DFT results

Q: What does r2SCAN give for the Ni-Cd compound NiCd (space group P4/mmm, no. 123)?
A: The theoretical band gap is 0.00 eV.

Q: What does r2SCAN give for the hafnium ruthenium silicide HfRuSi (space group P-62m, no. 189)?
A: The theoretical band gap is 0.00 eV.

Task: estimate the r2SCAN+rVV10 result for CdCl₂F₂Rb₂ (space group I4/mmm, no. 139).
Answer: theoretical band gap 4.46 eV

Task: estimate the HSE06 result for Br₂PdPtS (space group Cm, no. 8).
Answer: theoretical band gap 1.74 eV

Q: What does HSE06 give for BiF₆H₃ (space group R3, no. 146)?
A: The theoretical band gap is 7.53 eV.

Task: estimate the HSE06 result for CuHS (space group P21).
Answer: theoretical band gap 2.77 eV

Task: estimate the r2SCAN result for ClF₆GeK₃ (space group P6₃mc, no. 186).
Answer: theoretical band gap 4.28 eV

Task: estimate the r2SCAN+rVV10 result for the silver copper oxide AgCuO₂ (space group C2/m, no. 12).
Answer: theoretical band gap 0.00 eV

Q: What does HSE06 give for the cesium palladium platinum selenide CsPdPtSe₃ (space group C2/m, no. 12)?
A: The theoretical band gap is 1.82 eV.

Task: estimate the r2SCAN result for Ca3Rh2O6 (space group C2/m).
Answer: theoretical band gap 1.85 eV

Q: What does HSE06 give for CsGe₂I₆Tl (space group R3, no. 146)?
A: The theoretical band gap is 1.37 eV.

Task: estimate the r2SCAN result for the sodium aluminum hydride NaAlH₄ (space group P-6, no. 174).
Answer: theoretical band gap 3.71 eV